Simulation summary

DFT-PBE gives Bi2Sb2Se3Te3 [No. 8] a shortest distance between two atoms of 2.734 Å.